At the HSE06 level, Au$_3$LiNaKP$_2$ (No. 160) (remark: doubtful) shows a calculated band gap E$_g$ of 0.52 eV.
At the r2SCAN level, Ni2AgSn4 (R-3m) shows a density of electronic states g(E) within roughly 0.4 eV on either side of the Fermi level of 0.347 states/eV per atom.
At the PBEsol level, a (110)-oriented InNiLi$_2$ surface (No. 216) (6.5-Å-thick slab) shows an electron work function of 3.74 eV.
According to MACE-MPA-0 (machine-learned potential), GaCuZr (No. 187) has a lowest Γ-point phonon frequency excluding acoustic modes (imaginary reported as negative) of 65.13 cm-1.
At the vdW-DF-cx level, a (001)-cut slab of In$_2$PdCa (ca. 8 Å thick, outermost indium exchanged for aluminum) (remark: doubtful) shows a density of electronic states g(E) within roughly 0.2 eV on either side of the Fermi level of 0.518 states/eV per atom.
According to SOGGA, a neutral Se-on-Te antisite (SeTe) in MnCuSeTe (No. 8) (32-atom simulation cell, with respect to the elemental phases) (remark: doubtful: it includes the strain energy of another functional's geometry) has a defect formation enthalpy ΔH$_f$ of -0.35 eV.
According to PBEsol, Hf3Cr2N5 (I4/mmm) has a bulk modulus of 250 GPa.
According to r2SCAN, LuScO3 (P63/mmc) has an average electron effective mass of 0.88 m0.
According to OFR2, Sc8P3S4 (C2/m) has a density of electronic states g(E) within roughly 0.4 eV on either side of the Fermi level of 0.417 states/eV per atom.
According to GW (G0W0@PBEsol), HgMg$_2$S$_3$ (No. 43) has a calculated minimum direct band gap of 2.735 eV.
According to r2SCAN, a (11-20)-oriented ordered Cd$_{0.25}$Zn$_{0.75}$Se$_{0.5}$Te$_{0.5}$ surface (No. 156) (4.2-Å-thick slab) has a calculated minimum direct band gap of 2.987 eV.
At the HISS+SOC level, a (100)-oriented AgMgRbTe$_2$ surface (No. 119) (9.0-Å-thick slab) shows an electron affinity of 2.48 eV.
At the MS-B86bl level, the (100) surface of In2AlAsSb2 (I-4m2) (8.8 Å film) shows a calculated minimum direct band gap of 0.939 eV.
At the HSE06 level, a neutral missing Al atom (VAl) in Al$_2$CuTa (No. 123) (32-site supercell) shows a density of electronic states g(E) within roughly 0.4 eV on either side of the Fermi level of 0.254 states/eV per atom.
At the optB88-vdW level, a Ti-on-Nb substitution (Ti$_{Nb}$) in V$_2$Nb (No. 227) (substitution level 1/8) (remark: doubtful: it includes the strain energy of another functional's geometry) shows a substitution energy E$_{sub}$ of 0.28 eV.
According to r2SCAN, a Zr-on-Y substitution (ZrY) in AuYSi (No. 186) (substitution level 1/8) (remark: doubtful) has a substitution energy E$_{sub}$ of 1.14 eV.
According to HSE06, a neutral Ga-on-Se antisite (GaSe) (site 2 of 2) in GaY$_4$TeSe$_2$ (No. 10) (32-site supercell) has a density of electronic states g(E) within roughly 0.4 eV on either side of the Fermi level of 0.297 states/eV per atom.
At the r2SCAN+SOC level, a (100)-oriented PtPdGe surface (No. 129) (5.7-Å-thick slab) (remark: doubtful) shows a density of electronic states g(E) within roughly 0.2 eV on either side of the Fermi level of 0.452 states/eV per atom.
At the r2SCAN+SOC level, Ir$_3$Ti$_4$ (No. 148) shows a density of electronic states g(E) within roughly 0.4 eV on either side of the Fermi level of 0.960 states/eV per atom.
At the HSE06 level, a neutral missing O atom (VO) (site 3 of 3) in InAgSe$_2$O$_8$ (No. 12) (36-site supercell) shows an average displacement of first-nearest-neighbor atoms away from the defect site of -0.167 angstrom and a largest host-atom relaxation distance of 0.550 angstrom.
At the M06-SX level, a neutral missing Ga atom (VGa) (site 1 of 2) in ordered Ga$_2$Ge$_{0.5}$Si$_{0.5}$O$_5$ (No. 2) (32-site supercell) (remark: doubtful: the cell, or its vacuum, may be too small for this result) shows a calculated widest gap in the density of states around E$_F$ of 1.965 eV and a calculated HOMO-LUMO energy gap ΔE$_{HL}$ of 1.965 eV.
At the HSE06+D3 level, ordered Hf$_{0.4}$Zr$_{0.4}$Ti$_{0.2}$Se$_2$ (No. 8) shows a cell parameter a of 22.98 angstrom, a unit-cell edge length b of 3.719 angstrom, a cell parameter along the c axis of 9.010 angstrom, a density ρ of 6.082 g/cc, a mean NN distance of 2.626 angstrom and a β (conventional cell) of 102.5 deg.
According to HSE06, a (10-10)-oriented NiSn$_2$F$_6$ surface (No. 147) (5.1-Å-thick slab) has an IP of 6.89 eV.
According to vdW-DF3-opt2, the (101) surface of LaSc5Al4 (P4/mmm) (13.2 Å film) has an electron work function of 3.75 eV.